Calculated properties

crystal & symmetry & case & functional & remark & result \\
\hline
Zr$_{2}$Ti$_{3}$N$_{5}$ & I4/mmm, no. 139 & biaxially strained by +1.5% in the (001) plane, cell otherwise fixed & RPBE & - & DOS near E$_{F}$ (about ±0.2 eV) 0.475 states/eV per atom; ΔE vs. the undeformed cell 8.722 meV/atom; average in-plane normal stress (+ tensile, − compressive) 8.436 GPa \\
RuCo2Pt3Ni2 & P4mm & - & WC & - & DOS near E$_{F}$ (about ±0.2 eV) 1.218 states/eV per atom; spin polarisation of the electronic states near the Fermi level -36.78 %; largest atomic spin magnetic moment 1.839 μB \\
ScAuGa & P6$_{3}$mc, no. 186 & biaxially strained by +1.6% in the (0001) plane, cell otherwise fixed & AM05 & - & DOS near E$_{F}$ (about ±0.2 eV) 0.715 states/eV per atom \\
Zr$_{2}$Ni & I4/mcm, no. 140 & - & SCAN & - & DOS near E$_{F}$ (about ±0.2 eV) 0.932 states/eV per atom \\
TaMoTe4 & P-6m2 & -1.2% biaxial strain in the (0001) plane & DFT-PBE & - & DOS near E$_{F}$ (about ±0.2 eV) 0.567 states/eV per atom \\
Ge$_{2}$Si$_{3}$C$_{3}$Sn$_{2}$ & R3m, no. 160 & - & DFT (LDA) & doubtful: the k-mesh, or the interpolation on it, may be too coarse & DOS near E$_{F}$ (about ±0.2 eV) 0.082 states/eV per atom \\
TiWO5 & Pm & - & DFT-r2SCAN & - & DOS near E$_{F}$ (about ±0.2 eV) 0.067 states/eV per atom \\
Mn$_{4}$AuZn$_{3}$ & P4/mmm, no. 123 & under uniaxial strain of +0.5% in the [100] direction & DFT-PBE & - & DOS near E$_{F}$ (about ±0.2 eV) 0.613 states/eV per atom; spin polarisation of the electronic states near the Fermi level -33.79 %; largest atomic spin magnetic moment 3.631 μB; ΔE vs. the undeformed cell 0.030 meV/atom; σ (uniaxial, tension positive) 0.092 GPa \\
Ag & Fm-3m & - & optB88-vdW & doubtful & DOS near E$_{F}$ (about ±0.2 eV) 0.275 states/eV per atom \\
WMoN$_{2}$Cl$_{2}$ & P-6m2, no. 187 & - & r2SCAN+rVV10 & - & DOS near E$_{F}$ (about ±0.2 eV) 0.677 states/eV per atom \\
SbGaNAs & Pmm2, no. 25 & - & PBE+D3(BJ) & - & DOS near E$_{F}$ (about ±0.2 eV) 0.249 states/eV per atom; average Fermi velocity 5.703 10⁵ m/s \\
PtAgCuAl & Pmmm, no. 47 & +1% axial strain along [010] at fixed cross-section & DFT-r2SCAN & - & DOS near E$_{F}$ (about ±0.2 eV) 0.343 states/eV per atom; average Fermi velocity 7.748 10⁵ m/s; ΔE vs. the undeformed cell 0.929 meV/atom; σ (uniaxial, tension positive) 2.219 GPa \\
YNi$_{2}$B$_{2}$C & I4/mmm, no. 139 & biaxially strained by +3% in the (110) plane & DFT-PBEsol & - & DOS near E$_{F}$ (about ±0.2 eV) 0.488 states/eV per atom; ΔE vs. the undeformed cell 22.20 meV/atom; average in-plane normal stress (+ tensile, − compressive) 10.96 GPa \\
Fe$_{2}$CoNi$_{2}$ & I4mm, no. 107 & under uniaxial strain of -2.4% in the [001] direction & DFT-PBEsol & - & DOS near E$_{F}$ (about ±0.2 eV) 1.052 states/eV per atom; spin polarisation of the electronic states near the Fermi level -48.58 %; largest atomic spin magnetic moment 2.345 μB; ΔE vs. the undeformed cell 4.113 meV/atom; σ (uniaxial, tension positive) -4.609 GPa \\
LiCu$_{4}$PAs$_{2}$ & P4/mmm, no. 123 & at 12 gigapascals & DFT-PBE & - & DOS near E$_{F}$ (about ±0.2 eV) 0.299 states/eV per atom \\
CuGaS$_{2}$ & R-3m, no. 166 & biaxially strained by +3% in the (0001) plane, cell otherwise fixed & DFT (LDA) & - & DOS near E$_{F}$ (about ±0.2 eV) 0.390 states/eV per atom; average Fermi velocity 4.108 10⁵ m/s; ΔE vs. the undeformed cell 20.28 meV/atom; average in-plane normal stress (+ tensile, − compressive) 6.578 GPa \\